crystal	symmetry	theory	remark	heat of formation [eV atom⁻¹]
rhombohedral Ga3AlBN5	No. 160	DFT-r2SCAN	-	-0.74
triclinic Cu2C3S3	No. 2	DFT (LDA)	doubtful: it includes the strain energy of another functional's geometry	0.07
YCu3P2	P-3m1	r2SCAN+rVV10+SOC	-	-0.67
monoclinic Sc6InBAl4N12	No. 8	DFT-PBEsol	-	-1.34
tetragonal Ba2Ag4Sn3Bi	No. 115	PET-OMAD-S (machine-learned potential)	-	-0.41
monoclinic In5GaAl2N4P4	No. 6	DFT (LDA)	doubtful: it includes the strain energy of another functional's geometry	-0.37
Rh8Ga	I4/mmm	DFT-PBEsol	-	-0.09
tetragonal FeCu3Ni3	No. 107	DFT-r2SCAN	-	0.04
orthorhombic TaPtSi	No. 62	DFT-PBEsol	-	-0.77
cubic Li2MgSn	No. 216	RPA@r2SCAN	doubtful: it includes the strain energy of another functional's geometry	-0.41
tetragonal Co3Mn2Al2Ni	No. 115	PET-OMat-S (machine-learned potential)	-	-0.39
monoclinic Ga2Ge2Te7	No. 12	DFT-r2SCAN	-	0.04
orthorhombic Hf4TiTa	No. 38	PET-OMat-S (machine-learned potential)	-	0.16
AuCu2Li	I-4m2	PET-MAD-S 1.6 (machine-learned potential)	-	-0.18
trigonal Sr3Fe2SnO9	No. 164	DFT-PBEsol	-	-2.11
trigonal Rh2Mg2Sn	No. 164	DFT-HSE06	-	-0.58